Computed values

amorphous Al₂O₃ with 7.2 OH/nm², reaction MoF6 → MoF5* + F* at a full inhibitor layer of butylphosphonic acid (bound by BuPO3H2 + OH* → PC4H10O3* + H2O; 5.4 per nm²), less one molecule per cell,, supercell area of 1.11 nm²
functional: r2SCAN+rVV10
remark: not checked against measurements; a higher saddle may lie on the way; an unconfirmed saddle; one patch of a glass that a learned potential made; the reference layer relaxed to a lower form; the slab has a lower form
change in transition-state energy due to the inhibitor (inhibited − uninhibited, most favorable site on each): 1.02 eV

amorphous MoO₃ with an OH density of 4.1 nm⁻², as a model of native Mo oxide, reaction Ru(tmm)(CO)3 → Ru(tmm)(CO)2* + CO (Ru(tmm)(CO)3 = tricarbonyl(trimethylenemethane)ruthenium) at a full inhibitor layer of acetic acid (bound by AcOH + OH* → C2H3O2* + H2O; 4.1 per nm²), supercell area of 1.46 nm²
functional: r2SCAN+rVV10
remark: not checked against measurements; from a constrained structure, not a true saddle; one patch of a glass that a learned potential made; the reference layer relaxed to a lower form
change in transition-state energy due to the inhibitor (inhibited − uninhibited, most favorable site on each): 0.41 eV